DFT results

Formula, System, Method, Remark, Hf 4f7/2 binding energy shift relative to the substrate peak [eV]
"hydroxylated monoclinic HfO2(-111), with 2.3 terminal OH, 2.3 bridging OH and 2.3 H2O per nm²", "surface Hf atom (bonded to 6 O, and to O of the adsorbate; 1.9 Å below the adsorbate-free surface's top heavy atom) beside reacted hexafluoroacetylacetone (enol) (split into C5HF6O2 (on Hf) and H (on O)), coverage 0.76 per nm²", PBEsol ΔSCF on r²SCAN+rVV10 geometries, "its lab check passed, but had no case like this; other products may be lower; less sure for a transition metal in a compound", 0.45